(1 0 0) V10Co surface in #12, 10.4 Å slab by HSE06 (remark: doubtful: it includes the strain energy of another functional's geometry) -> surface energy 2.97 J/m²
(0 0 1) Fe2Pd8Au surface in #12, 11.8 Å slab by HSE06 (remark: doubtful: it includes the strain energy of another functional's geometry) -> surface energy 1.72 J/m²
(1 0 0) LiBa2AlS4 surface in #11, 13.7 Å slab by PBEsol -> surface energy 0.62 J/m²
(10-11) Ti4C surface in #166, 5.1 Å slab by r²SCAN -> surface energy 2.09 J/m²
(0 1 0) Sr2IrAuIn4 surface in #38, 9.0 Å slab by PET-OMat-S (machine-learned potential) -> surface energy 0.73 J/m²
(0 1 0) BaCu2P4 surface in #70, 10.0 Å slab by PBEsol -> surface energy 0.80 J/m²
(1 1 0) V3Al surface in #123, 6.5 Å slab by PET-OMat-S (machine-learned potential) -> surface energy 2.38 J/m²
(1 1 0) PtSi surface in #140, 11.6 Å slab by HSE06 (remark: doubtful: it includes the strain energy of another functional's geometry) -> surface energy 0.94 J/m²
(1 0 0) ZrTiSn surface in #139, 7.9 Å slab by GAM (remark: doubtful: it includes the strain energy of another functional's geometry) -> surface energy 1.90 J/m²
La2WN4 in Fddd, (001) surface, 9.8 Å film by PBEsol -> surface energy 0.98 J/m²
(1 0 0) Rh3Sn surface in #139, 7.9 Å slab by SCAN+rVV10 (remark: doubtful: it includes the strain energy of another functional's geometry) -> surface energy 2.10 J/m²
(0 0 1) B19 WIr surface, 14.4 Å slab by LDA (remark: doubtful: it includes the strain energy of another functional's geometry) -> surface energy 2.97 J/m²
ThPt2 in I4/mmm, (001) surface, 7.2 Å film by HSE06 (remark: doubtful: it includes the strain energy of another functional's geometry) -> surface energy 1.15 J/m²
(0 0 1) NaO4I surface in #15, 8.8 Å slab by MACE-MPA-0 (machine-learned potential) -> surface energy 0.14 J/m²
(1 1 0) LiCaCoH6 surface in #216, 7.1 Å slab by LAK (remark: doubtful: it includes the strain energy of another functional's geometry) -> surface energy 0.65 J/m²
(10-10) FeCo5 surface in #164, 13.6 Å slab by HSE06 (remark: doubtful: it includes the strain energy of another functional's geometry) -> surface energy 4.91 J/m²
FePt2Ni2 in R3m, (11-20) surface, 8.0 Å film by PBEsol -> surface energy 2.38 J/m²
(1 0 0) HfPd2Si2 surface in #139, 5.8 Å slab by PET-MAD-S 1.6 (machine-learned potential) -> surface energy 1.89 J/m²
(1 1 0) PdAsO4 surface in #109, 4.6 Å slab by SevenNet-0 (machine-learned potential) -> surface energy 0.31 J/m²
(0 1 0) C54 TiGe2 surface in #70, 10.7 Å slab by PBEsol -> surface energy 1.57 J/m²
(11-20) Sc4Pt2AgZn surface in #166, 7.0 Å slab by HISS (remark: doubtful: it includes the strain energy of another functional's geometry) -> surface energy 1.31 J/m²
(11-20) TaNiCu surface in #187, 6.2 Å slab by PET-OMat-S (machine-learned potential) -> surface energy 2.28 J/m²
(1 1 0) W5Ag2 surface in #12, 4.4 Å slab by HISS (remark: doubtful: it includes the strain energy of another functional's geometry) -> surface energy 3.08 J/m²
(0 1 0) Zr2TiN2 surface in #12, 6.9 Å slab by WC (remark: doubtful: it includes the strain energy of another functional's geometry) -> surface energy 1.90 J/m²